DFT results

formula, symmetry, functional, electronic density of states near the Fermi level (within about 0.4 eV) [states/eV per atom]
hexagonal C2NbTa, P-6, SCAN, 0.452